We ran ωB97M-V/SMD//B3LYP-D4 on the first intermediate in the aqueous cleavage of the Ge-Ge bond of GeH2(GeH3)-GeH3 (a cluster model of germanium) by OH⁻ (no further explicit waters, etchant at 1 mol/L, associative path; at this point: adduct) and found that its WBI(Ge–Ge_leaving) is 0.96, its charge of the central Ge in Knizia's intrinsic atomic orbital scheme is 0.46 e, its IAO charge q(Ge) of the leaving atom is 0.23 e and its WBI of the newly formed Ge–O bond is 0.41.